## In2Al2Te5S (Cm)
rVV10 results
volume: 31.9 Å³ per atom

## Ti5Ru4Rh (P4/mmm)
PET-OMAD-S (machine-learned potential) results
volume: 14.2 Å³ per atom

## La2ZnCd2Ga2 (Cm)
DFT-PBEsol results
volume: 22.7 Å³ per atom

## ZrMoN2 (P31m)
DFT (r2SCAN) results
volume: 11.7 Å³ per atom

## ordered K0.5Na1.5O (Imma)
optB88-vdW results
volume: 18.8 Å³ per atom

## TaNiRh (C2)
DFT-PBEsol results
volume: 13.9 Å³ per atom

## Ta8Ir (I4/mmm)
PET-OMAD-S (machine-learned potential) results
volume: 17.2 Å³ per atom

## W2Mn4GeSi (P4/mmm)
DFT (r2SCAN) results
volume: 12.3 Å³ per atom

## LaPd4Sn2 (P4_2/mnm)
MACE-MPA-0 (machine-learned potential) results
volume: 20.5 Å³ per atom

## Cu3NiTe2Se2 (Cmm2)
DFT (r2SCAN) results
volume: 22.1 Å³ per atom

## Pb8Mg2Te5SSe4 (Amm2)
DFT (r2SCAN) results
volume: 30.9 Å³ per atom

## SrCo2N2 (I4/mcm)
MACE-MPA-0 (machine-learned potential) results
volume: 15.4 Å³ per atom